Computed values

With optB88-vdW, we obtain for a 2D sheet of ordered Hf₀.₅Zr₀.₅SbI₀.₅Cl₀.₅ a work function of 4.68 eV.